Relaxed structures from a DFT study of interstitial H near the interface of HfO2/SiO2 on Si(110)

They can include metastable forms and reference structures, such as a clean host or a free molecule. Learned potentials proposed many of the starting structures, and made any amorphous part.

A periodic cell (H5Hf34O130Si122, net moment 1 μB), relaxed in HSE06:
291
Lattice="10.8885 0 0 0 11.549 0 -0.6497 0.8591 35.8661" pbc="T T T"
Si 2.407 5.858 0.185
Si 8.028 6.002 0.297
Si 1.182 7.912 0.331
Si 6.724 7.979 0.27
Si 2.554 9.864 0.257
Si 7.913 10.043 0.348
Si 6.773 3.965 0.365
Si 6.51 0.386 0.533
Si 2.598 2.14 0.479
Si 8.118 2.052 0.528
Si 1.246 0.228 0.572
Si 1.119 3.945 0.551
Si 3.936 5.969 2.087
Si 5.314 7.913 2.186
Si 3.898 9.805 2.229
Si 5.361 4.073 2.281
Si 9.348 5.986 2.284
Si 10.73 7.923 2.294
Si 9.339 9.861 2.277
Si 5.19 0.211 2.408
Si 9.45 2.102 2.428
Si 3.942 2.184 2.385
Si 10.779 0.175 2.465
Si 10.704 4.061 2.455
Si 2.602 5.994 4.114
Si 6.649 0.19 4.248
Si 6.669 4.077 4.229
Si 8.015 6.003 4.211
Si 1.202 7.9 4.213
Si 6.625 7.9 4.16
Si 2.58 9.802 4.204
Si 8.002 9.815 4.216
Si 1.26 0.192 4.318
Si 7.992 2.124 4.261
Si 2.553 2.164 4.271
Si 1.219 4.096 4.31
Si 5.295 4.069 6.133
Si 3.925 5.986 6.092
Si 9.374 5.999 6.13
Si 5.29 7.901 6.093
Si 3.943 9.822 6.134
Si 9.373 9.822 6.144
Si 5.289 0.205 6.154
Si 10.731 0.204 6.171
Si 3.944 2.141 6.157
Si 9.375 2.137 6.176
Si 10.729 4.075 6.216
Si 10.752 7.905 6.15
Si 6.661 4.064 8.046
Si 8.003 5.998 8.026
Si 6.631 7.908 8.013
Si 1.225 0.201 8.051
Si 6.644 0.211 8.07
Si 2.579 2.136 8.069
Si 8.015 2.136 8.106
Si 1.213 4.052 8.133
Si 2.578 5.968 8.053
Si 1.236 7.911 8.063
Si 2.586 9.834 8.071
Si 7.997 9.825 8.066
Si 9.429 5.996 9.883
Si 5.238 7.898 9.906
Si -0.178 11.744 9.912
Si 9.407 2.13 10.026
Si 3.926 2.163 9.995
Si 5.324 4.051 9.975
Si 3.926 5.946 10
Si -0.133 7.921 9.969
Si 3.91 9.839 10.036
Si 9.364 9.822 9.992
Si 5.277 11.763 9.982
Si -0.152 4.072 10.064
Si 8.077 5.992 11.748
Si 6.673 7.85 11.727
Si 2.422 2.221 11.818
Si 6.851 4.019 11.778
Si 1.203 11.767 11.76
Si 2.563 5.943 11.946
Si 1.251 7.862 11.872
Si 7.973 9.794 11.908
Si 6.663 11.781 11.869
Si 8.113 2.068 11.985
Si 2.527 9.832 11.993
Si 1.04 4.092 12.111
Si 5.398 4.107 13.529
Si 5.138 0.428 13.616
Si 0.053 0.898 13.619
Si 3.859 2.36 13.598
Si 5.375 7.964 13.634
Si 9.252 5.953 13.746
Si 4.122 9.893 13.744
Si 4.064 5.989 13.772
Si -0.071 7.68 13.771
Si 9.353 9.467 13.818
H 10.102 10.814 13.873
Si 10.425 3.973 14.083
Si 9.044 2.012 14.199
O 1.228 0.875 14.783
H 5.848 0.686 14.867
H 8.275 6.165 14.85
O 6.345 8.247 14.927
O 3.329 2.811 15.124
O 5.663 3.991 15.199
O 0.788 7.646 15.205
O 3.527 5.493 15.282
O 8.697 9.242 15.3
O 8.126 1.412 15.447
O 3.903 9.609 15.365
O 0.26 4.252 15.569
Si 4.137 4.058 15.844
O 0.645 10.151 15.832
Si 7.205 9.153 15.935
O 6.774 10.71 16.102
Si 1.294 11.597 16.155
Si 0.917 8.674 16.434
Si 7.515 0.503 16.658
O 2.766 11.391 16.772
Si 3.438 9.917 16.86
Si -0.094 4.466 17.116
O 2.357 8.733 17.169
O 0.438 0.743 17.296
O 9.438 5.337 17.349
O 4.06 3.93 17.433
O 7.101 8.434 17.354
O 6.437 1.328 17.564
O -0.156 8.382 17.591
O 8.69 11.577 17.664
O 10.494 3.069 17.859
O 1.089 5.221 17.923
O 4.473 9.932 18.1
Si 0.458 1.85 18.441
O 7.074 5.869 18.634
Si 8.665 5.746 18.685
O 1.919 2.253 19.017
Si 6.474 1.772 19.128
O 9.011 7.332 19.09
Si 10.469 8.094 19.139
Hf 6.85 7.914 19.198
O 7.279 3.135 19.317
Hf 3.631 3.713 19.344
Si 1.255 5.59 19.514
Hf 9.093 11.153 19.524
O 4.77 7.916 19.667
Si 4.207 9.487 19.654
O -0.203 1.111 19.756
O 4.976 2.049 19.771
O 2.833 5.587 19.795
O 0.634 7.07 19.784
O 7.696 9.611 19.891
O 7.234 0.606 20.008
O 10.345 9.467 19.989
O 8.984 4.975 20.072
O 2.718 9.802 20.142
O 0.552 4.462 20.419
O 5.006 4.774 20.484
Hf 6.987 4.536 20.695
O 5.211 10.131 20.741
O 6.689 6.7 21.004
Hf 1.601 1.455 21.095
O 2.978 2.954 21.134
Hf 4.478 6.635 21.412
Hf 6.891 10.739 21.622
O 9.001 11.268 21.563
O 3.165 12.029 21.824
Hf 10.092 4.663 21.905
Hf 4.577 2.104 21.982
O 3.083 7.96 22.024
O 0.714 11.196 21.996
O 6.378 3.062 22.054
O 9.538 7.419 22.078
Hf 9.975 9.414 22.234
Hf 2.476 9.99 22.15
O 8.072 5.013 22.501
O 7.791 9.178 22.603
O 5.65 12.01 22.632
O 9.439 2.877 22.684
O 1.001 2.167 22.832
O 3.397 5.571 22.788
Hf 7.73 7.097 22.809
O 0.936 8.767 22.94
O 0.517 5.544 22.976
O 5.602 7.389 23.092
Hf 10.127 0.874 23.241
Hf 1.778 6.967 23.452
O 3.748 2.896 23.724
Hf 7.57 2.904 23.742
O 3.779 10.007 23.766
O 8.231 0.982 23.901
O 9.788 10.484 23.896
O 5.977 4.684 24.449
Hf 4.011 4.839 24.531
Hf 4.881 8.481 24.616
O 6.281 10.121 24.616
Hf 4.958 11.672 24.576
Hf 1.904 2.298 24.741
O 8.338 6.696 24.747
O 6.043 1.868 24.803
O 3.337 7.1 24.829
O 0.194 1.147 25.011
O 3.125 0.776 25.258
O 2.087 4.279 25.27
O 0.692 6.795 25.359
Hf 8.275 10.528 25.412
O 7.945 3.512 25.643
Hf 7.147 5.434 26.015
O 5.866 7.078 25.996
O 9.676 9.181 25.993
Hf 9.798 7.31 26.117
O 8.901 12.007 26.478
O 4.505 9.221 26.588
O 5.243 11.799 26.633
Hf 6.441 2.336 26.743
O 3.896 5.407 26.655
Hf 1.755 5.672 26.809
O 1.601 2.051 26.887
O 7.353 9.853 27.079
Hf -0.095 12.069 27.052
O 4.41 2.557 27.214
O 8.584 6.126 27.328
Hf 3.248 0.799 27.412
O 6.234 4.264 27.411
O 1.737 10.831 27.376
Hf 4.459 7.331 27.457
O 0.147 4.673 27.577
O 2.446 7.539 27.605
Hf 5.705 10.203 27.913
O -0.123 7.411 27.981
Hf 1.121 9.036 28.273
Hf 4.402 4.184 28.429
O 6.84 1.605 28.506
O -0.421 1.76 28.482
O 2.462 4.552 28.476
O -0.488 10.455 28.488
Hf 1.039 3.047 28.706
O 5.334 8.502 28.934
Hf 9.77 5.675 28.985
O 4.909 6.062 29.029
O 4.285 11.433 29.013
O 2.633 1.831 29.267
O 8.258 4.621 29.735
O 8.064 11.288 29.691
Si 9.535 10.65 29.855
Si 7.32 1.149 29.966
O 0.195 4.343 30.139
O 1.752 8.957 30.075
O 4.683 3.293 30.327
O 9.266 9.185 30.376
Hf 4.107 1.137 30.588
O 8.335 2.193 30.633
O 9.726 6.745 30.648
Hf 5.363 7.227 30.635
O 6.031 0.903 30.898
O -0.444 11.502 30.875
O 7.225 7.587 31.022
Si 8.175 3.741 31.076
Si 8.788 7.912 31.217
O 3.995 8.394 31.385
Si 2.403 8.489 31.497
O 0.437 2.324 31.651
Si 0.056 3.904 31.71
Si 5.198 4.048 31.721
O 4.847 5.596 31.704
O 6.793 3.9 31.885
O 1.799 7.047 31.916
Si -0.206 0.906 32.139
O 9.393 4.082 32.112
O 3.304 11.78 32.13
O 1.105 4.668 32.666
O 2.001 9.52 32.66
O 4.434 3.118 32.831
O 8.981 8.318 32.77
O 9.299 1.114 32.942
Si 2.292 11.03 33.142
O 0.876 11.795 33.119
Si 1.294 6.203 33.185
O -0.172 6.627 33.678
Si 9.585 7.677 34.099
Si 8.976 1.155 34.516
Si 4.368 3.072 34.459
O 2.278 6.417 34.476
O 2.755 10.933 34.704
O 8.16 2.496 34.935
O 2.828 3.079 34.943
O 8.432 6.883 34.902
H 5.179 8.81 34.941
O 8.187 11.338 34.909
O 5.049 1.705 35.014
O 5.131 4.418 34.963
O -0.625 8.831 35.008
O -0.499 1.254 35.249
H -0.475 4.63 35.28

A periodic cell (H5Hf34O130Si122, charge -1), relaxed in HSE06:
291
Lattice="10.8885 0 0 0 11.549 0 -0.6497 0.8591 35.8661" pbc="T T T"
Si 2.412 5.866 0.187
Si 8.031 6.009 0.302
Si 1.185 7.918 0.33
Si 6.728 7.987 0.273
Si 2.556 9.871 0.257
Si 7.92 10.051 0.35
Si 6.775 3.972 0.364
Si 6.515 0.393 0.531
Si 2.603 2.148 0.483
Si 8.123 2.061 0.525
Si 1.247 0.238 0.566
Si 1.125 3.953 0.554
Si 3.941 5.978 2.088
Si 5.319 7.922 2.189
Si 3.902 9.813 2.226
Si 5.366 4.082 2.281
Si 9.352 5.993 2.286
Si 10.734 7.931 2.292
Si 9.344 9.87 2.276
Si 5.196 0.22 2.404
Si 9.454 2.113 2.424
Si 3.947 2.193 2.387
Si 10.783 0.185 2.456
Si 10.71 4.071 2.456
Si 2.608 6.003 4.117
Si 6.655 0.202 4.243
Si 6.674 4.089 4.23
Si 8.021 6.013 4.216
Si 1.205 7.908 4.213
Si 6.632 7.91 4.164
Si 2.585 9.81 4.2
Si 8.009 9.825 4.215
Si 1.265 0.202 4.309
Si 8 2.137 4.258
Si 2.558 2.176 4.275
Si 1.223 4.107 4.313
Si 5.295 0.218 6.147
Si 5.303 4.082 6.138
Si 3.932 5.999 6.095
Si 9.375 6.007 6.141
Si 5.299 7.911 6.098
Si 3.953 9.831 6.125
Si 9.38 9.832 6.143
Si 10.738 0.216 6.16
Si 3.95 2.157 6.161
Si 9.383 2.151 6.173
Si 10.74 4.088 6.224
Si 10.756 7.911 6.151
Si 1.244 0.219 8.028
Si 8.011 6.005 8.047
Si 6.639 7.918 8.024
Si 6.651 0.226 8.058
Si 8.024 2.148 8.1
Si 2.585 2.16 8.075
Si 6.662 4.07 8.059
Si 2.596 5.984 8.064
Si 1.245 7.922 8.061
Si 2.592 9.845 8.054
Si 8.002 9.837 8.061
Si 1.217 4.077 8.15
Si 9.441 6.011 9.908
Si 5.259 7.928 9.927
Si -0.173 11.761 9.867
Si 9.413 2.148 10.014
Si 3.912 2.159 10.017
Si 5.331 4.048 10.001
Si 3.955 5.965 10.014
Si -0.117 7.938 9.971
Si 9.378 9.842 9.973
Si 3.917 9.859 10.013
Si 5.284 11.775 9.967
Si -0.127 4.09 10.101
Si 6.71 0.304 11.811
Si 2.394 2.211 11.848
Si 6.887 4.064 11.788
Si 8.082 6.055 11.773
Si 6.71 7.932 11.751
Si 1.133 11.775 11.761
Si 1.275 7.888 11.876
Si 8.033 9.878 11.918
Si 8.191 2.15 12.026
Si 2.597 5.963 11.962
Si 2.53 9.88 11.956
Si 1.081 4.126 12.15
H 9.658 3.414 12.482
Si 5.408 4.107 13.518
Si 5.195 0.438 13.571
Si 3.875 2.345 13.591
Si 5.388 8.003 13.655
Si 4.122 9.934 13.724
Si -0.162 11.765 13.69
Si 4.1 6.006 13.78
Si 9.286 6 13.75
Si -0.088 7.786 13.761
Si 9.495 9.714 13.815
Si 10.364 3.946 13.99
Si 9.135 1.905 14.189
O 1.203 0.356 14.677
H 5.944 0.68 14.807
H 8.323 6.234 14.863
O 6.346 8.288 14.961
O 3.333 2.784 15.123
O 5.666 3.973 15.193
O 0.813 7.764 15.177
O 8.718 9.378 15.248
O 3.54 5.486 15.279
O 3.848 9.722 15.351
O 8.233 1.355 15.485
O 0.161 4.237 15.576
Si 4.14 4.043 15.824
Si 7.261 9.193 15.918
O 6.761 10.72 16.168
Si 1.227 11.516 16.226
O 0.426 10.119 16.327
Si 0.915 8.596 16.541
Si 7.562 0.493 16.672
Si 3.426 9.901 16.872
O 2.667 11.333 16.926
O 0.45 1.063 17.063
Si -0.176 4.477 17.107
O 2.409 8.661 17.162
O 9.359 5.361 17.341
O 7.211 8.443 17.341
O 4.069 3.923 17.421
O 6.5 1.349 17.574
O -0.055 8.034 17.683
O 8.727 11.541 17.689
O 10.397 3.15 17.988
O 1.002 5.227 17.955
O 4.498 9.903 18.093
Si 0.445 1.923 18.395
Si 8.63 5.73 18.7
O 7.037 5.858 18.666
O 1.911 2.302 18.997
Si 6.504 1.77 19.137
O 8.972 7.307 19.157
Hf 6.852 7.92 19.162
Si 10.471 7.98 19.227
Hf 3.637 3.703 19.316
O 7.29 3.139 19.355
Hf 9.128 11.11 19.524
Si 1.208 5.5 19.552
Si 4.21 9.471 19.644
O -0.142 1.038 19.664
O 4.768 7.898 19.665
O 4.996 2.036 19.771
O 2.794 5.531 19.786
O 7.699 9.597 19.913
O 7.26 0.599 20.016
O 0.563 6.943 19.973
O 10.365 9.409 19.988
O 8.978 4.969 20.089
O 2.718 9.781 20.127
O 0.547 4.337 20.458
O 4.996 4.779 20.495
Hf 6.976 4.544 20.713
O 5.208 10.118 20.737
O 6.684 6.713 21.021
Hf 1.594 1.468 21.058
O 2.984 2.942 21.121
Hf 4.487 6.638 21.411
Hf 6.894 10.736 21.607
O 9.02 11.26 21.564
O 3.152 12.024 21.788
Hf 10.082 4.641 21.911
Hf 4.574 2.09 21.96
O 3.083 7.957 22.025
O 0.708 11.193 21.984
O 6.367 3.058 22.067
O 9.531 7.434 22.114
Hf 2.471 9.992 22.129
Hf 9.977 9.416 22.25
O 8.061 5.011 22.516
O 7.786 9.197 22.636
O 5.638 11.997 22.627
O 9.427 2.864 22.697
O 0.995 2.154 22.818
O 3.389 5.57 22.784
Hf 7.72 7.104 22.813
O 0.94 8.77 22.94
O 0.507 5.537 22.973
O 5.591 7.387 23.106
Hf 10.127 0.867 23.232
Hf 1.77 6.963 23.436
O 3.739 2.886 23.716
Hf 7.56 2.889 23.745
O 3.763 10.011 23.758
O 8.218 0.96 23.89
O 9.806 10.489 23.912
O 5.961 4.674 24.457
Hf 3.997 4.827 24.519
Hf 4.854 8.482 24.614
O 6.253 10.118 24.63
Hf 4.94 11.669 24.567
Hf 1.893 2.295 24.725
O 6.036 1.856 24.806
O 8.321 6.677 24.753
O 3.315 7.097 24.831
O 0.183 1.155 25.008
O 3.106 0.773 25.252
O 2.076 4.273 25.263
O 0.677 6.79 25.355
Hf 8.255 10.53 25.392
O 7.929 3.503 25.648
Hf 7.129 5.43 26.015
O 5.853 7.078 25.999
O 9.631 9.161 25.978
Hf 9.781 7.297 26.112
O 8.893 12.003 26.466
O 4.482 9.216 26.589
O 5.214 11.797 26.631
Hf 6.426 2.333 26.743
O 3.886 5.402 26.651
Hf 1.747 5.672 26.794
O 1.59 2.053 26.882
Hf -0.109 12.073 27.042
O 7.338 9.879 27.077
O 4.396 2.557 27.211
O 8.568 6.12 27.331
Hf 3.232 0.799 27.406
O 6.222 4.258 27.419
O 1.722 10.83 27.369
Hf 4.446 7.328 27.455
O 0.136 4.679 27.569
O 2.431 7.535 27.603
Hf 5.686 10.205 27.906
O -0.143 7.419 27.98
Hf 1.109 9.034 28.269
Hf 4.388 4.183 28.427
O 6.826 1.591 28.5
O -0.436 1.765 28.473
O 2.449 4.555 28.47
O -0.501 10.456 28.48
Hf 1.027 3.049 28.697
O 5.328 8.499 28.929
Hf 9.762 5.678 28.982
O 4.895 6.06 29.028
O 4.268 11.434 29.012
O 2.619 1.835 29.264
O 8.249 4.624 29.732
O 8.056 11.286 29.697
Si 9.528 10.65 29.85
Si 7.309 1.145 29.963
O 0.186 4.345 30.132
O 1.743 8.956 30.07
O 4.674 3.295 30.324
O 9.262 9.183 30.371
Hf 4.095 1.14 30.585
O 8.323 2.195 30.623
O 9.718 6.745 30.647
Hf 5.358 7.228 30.63
O 6.02 0.904 30.895
O -0.448 11.504 30.866
O 7.219 7.59 31.02
Si 8.167 3.742 31.071
Si 8.783 7.915 31.217
O 3.989 8.395 31.376
Si 2.396 8.488 31.492
O 0.431 2.324 31.642
Si 0.05 3.905 31.704
Si 5.19 4.049 31.72
O 4.843 5.598 31.7
O 6.786 3.901 31.88
O 1.795 7.045 31.909
Si -0.212 0.906 32.132
O 9.386 4.08 32.106
O 3.297 11.778 32.122
O 1.1 4.669 32.658
O 1.996 9.519 32.653
O 4.428 3.121 32.829
O 8.977 8.324 32.768
O 9.293 1.116 32.934
Si 2.287 11.029 33.139
O 0.871 11.793 33.107
Si 1.289 6.204 33.182
O -0.181 6.628 33.663
Si 9.584 7.682 34.097
Si 8.98 1.163 34.513
Si 4.371 3.077 34.46
O 2.273 6.423 34.469
O 2.752 10.936 34.697
O 8.165 2.504 34.928
O 2.831 3.085 34.942
O 8.432 6.891 34.9
H 5.188 8.818 34.94
O 8.196 11.345 34.908
O 5.056 1.71 35.006
O 5.137 4.425 34.955
O -0.615 8.835 34.997
O -0.486 1.267 35.228
H -0.462 4.638 35.276

A periodic cell (H5Hf34O130Si122, net moment 1 μB), relaxed in HSE06:
291
Lattice="10.8885 0 0 0 11.549 0 -0.6497 0.8591 35.8661" pbc="T T T"
Si 2.403 5.865 0.176
Si 2.548 9.868 0.249
Si 8.021 6.005 0.289
Si 1.177 7.917 0.324
Si 6.717 7.982 0.262
Si 7.906 10.046 0.336
Si 6.765 3.968 0.352
Si 6.504 0.389 0.519
Si 2.59 2.145 0.471
Si 8.112 2.056 0.503
Si 1.115 3.952 0.54
Si 1.237 0.233 0.556
Si 3.931 5.975 2.078
Si 5.31 7.918 2.18
Si 3.892 9.808 2.219
Si 5.355 4.079 2.269
Si 9.34 5.99 2.275
Si 10.722 7.927 2.284
Si 9.332 9.864 2.263
Si 5.185 0.215 2.395
Si 10.773 0.178 2.447
Si 9.448 2.108 2.396
Si 3.937 2.188 2.377
Si 10.699 4.068 2.441
Si 2.595 6.001 4.103
Si 6.647 0.196 4.229
Si 7.988 2.131 4.221
Si 6.666 4.085 4.216
Si 8.013 6.009 4.206
Si 1.192 7.904 4.202
Si 6.623 7.906 4.155
Si 2.572 9.803 4.19
Si 8 9.819 4.203
Si 1.255 0.195 4.298
Si 2.545 2.17 4.263
Si 1.214 4.103 4.296
Si 5.277 0.209 6.127
Si 9.38 2.145 6.123
Si 3.94 2.15 6.147
Si 5.285 4.08 6.117
Si 3.919 5.996 6.079
Si 9.368 6.004 6.13
Si 5.286 7.906 6.088
Si 10.752 7.909 6.146
Si 3.938 9.824 6.115
Si 9.368 9.823 6.133
Si 10.729 0.206 6.15
Si 10.731 4.084 6.205
Si 1.235 0.213 8.021
Si 6.632 0.21 8.036
Si 7.982 2.141 8.01
Si 6.639 4.072 8.036
Si 7.995 6.001 8.03
Si 6.615 7.907 8.02
Si 7.985 9.822 8.05
Si 2.585 2.147 8.067
Si 1.222 4.068 8.124
Si 2.594 5.979 8.054
Si 1.248 7.92 8.055
Si 2.597 9.845 8.059
Si 9.387 2.142 9.88
Si 9.43 6.016 9.885
Si 5.25 7.908 9.94
Si 10.697 11.752 9.855
Si 3.905 2.152 10.018
Si 5.325 4.04 9.99
Si -0.159 4.08 10.042
Si 3.93 5.946 10.02
Si -0.118 7.935 9.959
Si 9.367 9.829 9.956
Si 3.924 9.858 10.028
Si 5.301 11.781 9.969
Si 2.378 2.184 11.848
Si 6.882 4.065 11.784
Si 8.097 6.04 11.769
Si 6.705 7.91 11.766
Si 1.107 11.762 11.757
Si 6.74 11.802 11.83
Si 1.259 7.884 11.874
Si 8.061 9.835 11.923
Si 8.206 2.15 11.954
Si 2.55 5.944 11.969
Si 2.521 9.874 11.963
Si 1.022 4.073 12.115
H 9.711 2.689 12.297
Si 5.401 4.11 13.517
Si 5.208 0.458 13.572
Si 3.866 2.352 13.581
Si 5.379 8.005 13.665
Si 4.126 9.948 13.723
Si -0.182 11.747 13.691
Si 4.077 6.001 13.78
Si 9.282 5.99 13.768
Si -0.074 7.774 13.778
Si 9.495 9.69 13.842
Si 10.411 3.963 14.127
Si 9.127 1.905 14.197
O 1.162 0.39 14.681
H 5.922 0.707 14.825
H 8.294 6.201 14.862
O 6.336 8.305 14.964
O 3.327 2.779 15.112
O 5.656 3.969 15.186
O 0.824 7.746 15.187
O 3.525 5.471 15.273
O 8.719 9.34 15.261
O 3.884 9.763 15.352
O 8.24 1.437 15.516
O 0.212 4.226 15.636
Si 4.131 4.034 15.833
Si 7.252 9.207 15.932
O 6.797 10.757 16.125
Si 1.215 11.525 16.228
O 0.435 10.114 16.296
Si 0.932 8.598 16.544
Si 7.573 0.523 16.689
Si 3.44 9.928 16.874
O 2.664 11.351 16.907
O 0.44 1.065 17.072
O 2.433 8.675 17.139
Si -0.155 4.487 17.175
O 9.379 5.367 17.346
O 4.059 3.916 17.422
O 7.184 8.475 17.354
O 6.496 1.358 17.582
O -0.026 8.043 17.694
O 8.741 11.562 17.685
O 10.408 3.148 18.012
O 1.027 5.242 17.984
O 4.5 9.938 18.097
Si 0.454 1.915 18.416
Si 8.636 5.749 18.706
O 7.047 5.879 18.651
O 1.919 2.298 19.003
O 8.986 7.324 19.147
Si 6.507 1.782 19.15
Hf 6.852 7.932 19.186
Si 10.484 7.995 19.239
Hf 3.649 3.709 19.338
O 7.296 3.151 19.352
Hf 9.124 11.115 19.536
Si 1.228 5.521 19.588
O -0.136 1.032 19.677
O 4.773 7.92 19.664
Si 4.22 9.494 19.652
O 4.999 2.049 19.777
O 2.813 5.55 19.81
O 7.711 9.607 19.918
O 7.264 0.608 20.02
O 0.576 6.962 19.989
O 10.375 9.426 19.988
O 8.986 4.981 20.087
O 2.729 9.804 20.134
O 0.556 4.351 20.47
O 5.008 4.789 20.492
Hf 6.984 4.552 20.721
O 5.226 10.135 20.739
O 6.693 6.723 21.017
Hf 1.601 1.467 21.077
O 2.99 2.95 21.126
Hf 4.486 6.648 21.42
Hf 6.902 10.752 21.63
O 9.026 11.27 21.567
O 3.161 12.033 21.807
Hf 10.086 4.653 21.925
Hf 4.578 2.104 21.985
O 3.084 7.967 22.023
O 0.715 11.2 21.995
O 6.374 3.068 22.069
O 9.536 7.445 22.113
Hf 2.478 9.999 22.144
Hf 9.986 9.427 22.262
O 8.066 5.024 22.515
O 7.793 9.205 22.639
O 5.643 12.009 22.637
O 9.433 2.878 22.708
O 1.001 2.164 22.826
O 3.397 5.579 22.789
Hf 7.727 7.115 22.821
O 0.513 5.545 22.981
O 0.946 8.779 22.951
O 5.598 7.396 23.104
Hf 10.131 0.879 23.247
Hf 1.776 6.972 23.449
O 3.744 2.898 23.724
Hf 7.562 2.897 23.756
O 3.771 10.015 23.766
O 8.219 0.969 23.886
O 9.808 10.498 23.919
O 5.969 4.68 24.46
Hf 4.005 4.843 24.532
Hf 4.869 8.488 24.624
O 6.263 10.125 24.633
Hf 4.945 11.675 24.581
Hf 1.899 2.306 24.739
O 6.04 1.863 24.813
O 8.328 6.685 24.755
O 3.328 7.103 24.832
O 0.186 1.168 25.016
O 3.112 0.781 25.258
O 2.083 4.285 25.27
O 0.686 6.799 25.359
Hf 8.261 10.531 25.408
O 7.936 3.509 25.654
Hf 7.136 5.434 26.023
O 5.859 7.083 26.002
O 9.64 9.166 25.985
Hf 9.789 7.301 26.118
O 8.897 12.012 26.47
O 4.493 9.224 26.594
O 5.221 11.802 26.638
O 3.891 5.411 26.658
Hf 6.432 2.336 26.753
Hf 1.75 5.68 26.807
O 1.595 2.06 26.89
O 7.344 9.88 27.088
Hf -0.104 12.079 27.051
O 4.402 2.562 27.217
O 8.574 6.126 27.335
Hf 3.236 0.806 27.416
O 6.229 4.263 27.424
O 1.728 10.837 27.375
Hf 4.452 7.336 27.463
O 0.139 4.682 27.576
O 2.439 7.544 27.606
Hf 5.692 10.213 27.919
O -0.132 7.418 27.982
Hf 1.114 9.041 28.272
Hf 4.393 4.19 28.431
O 6.831 1.587 28.507
O -0.431 1.769 28.482
O 2.453 4.562 28.478
O -0.498 10.46 28.48
Hf 1.032 3.055 28.704
O 5.327 8.507 28.938
Hf 9.765 5.68 28.988
O 4.901 6.067 29.034
O 4.272 11.44 29.019
O 2.625 1.841 29.271
O 8.251 4.63 29.741
O 8.064 11.289 29.711
Si 9.536 10.653 29.854
Si 7.314 1.147 29.972
O 0.187 4.347 30.139
O 1.75 8.964 30.072
O 4.682 3.3 30.325
O 9.276 9.185 30.375
Hf 4.1 1.146 30.591
O 8.327 2.2 30.629
Hf 5.361 7.234 30.636
O 9.724 6.746 30.654
O 6.024 0.907 30.903
O -0.43 11.503 30.866
O 7.223 7.596 31.016
Si 8.169 3.746 31.078
Si 8.787 7.918 31.216
O 3.993 8.401 31.387
Si 2.4 8.493 31.494
O 0.435 2.327 31.652
Si 0.05 3.907 31.71
Si 5.194 4.054 31.72
O 4.845 5.602 31.707
O 6.788 3.903 31.891
O 1.797 7.05 31.908
Si -0.205 0.906 32.133
O 9.388 4.082 32.115
O 3.299 11.782 32.129
O 1.1 4.673 32.665
O 1.993 9.522 32.657
O 4.423 3.12 32.822
O 8.972 8.326 32.77
O 9.294 1.105 32.927
Si 2.288 11.031 33.139
O 0.873 11.798 33.121
Si 1.291 6.209 33.178
O -0.174 6.637 33.672
Si 9.58 7.683 34.094
Si 4.358 3.074 34.45
Si 8.967 1.156 34.499
O 2.276 6.424 34.469
O 2.755 10.932 34.7
O 8.144 2.496 34.907
O 2.819 3.082 34.935
O 8.431 6.884 34.899
H 5.167 8.812 34.936
O 8.182 11.339 34.898
O 5.04 1.707 35.002
O 5.12 4.422 34.953
O -0.632 8.838 35.004
O -0.511 1.266 35.237
H -0.478 4.636 35.269
